DFT results

When a single Sn adatom on Si(100)-(2×1), with one H on each dimer atom is calculated with transition-state theory on rev-vdW-DF2 (remark: the same calculation in r2SCAN+rVV10 missed its lab check on barriers; assumes that the spin changes freely along the path; the prefactor is assumed, and may be tenfold off), the rate per path of hopping in the easiest direction (25 °C) is 3.6e-15 s⁻¹, the rate per path of hopping in the easiest direction (100 °C) is 1.4e-09 s⁻¹, the rate per path of hopping in the easiest direction (250 °C) is 0.0033 s⁻¹ and the rate per path of hopping in the easiest direction (400 °C) is 12 s⁻¹.
We ran transition-state theory on RPBE with r²SCAN+rVV10's prefactor on a single Ag adatom on Mo(110) under 3% of biaxial compression (remark: not checked against measurements) and found that its rate per path of hopping in the easiest direction (25 °C) is 4.6e+09 s⁻¹ and its rate per path of hopping in the easiest direction (100 °C) is 1.3e+10 s⁻¹.
When N_1 on Ir(100) is calculated with transition-state theory on RPBE with r²SCAN+rVV10's prefactor (remark: the same calculation in r2SCAN+rVV10 missed its lab check on barriers; only a scale, as the barrier is under 3 kT), the rate per path of hopping in the easiest direction (400 °C) is 1.4e+11 s⁻¹.
We ran transition-state theory on r²SCAN+rVV10 on a single W adatom on Cu(111) with Ti in a quarter of its top layer (remark: not checked against measurements; the adatom is metastable, as it's lower once it enters or rearranges the surface; the added element's arrangement is assumed) and found that its rate per path of hopping in the easiest direction (25 °C) is 3.2e+10 s⁻¹.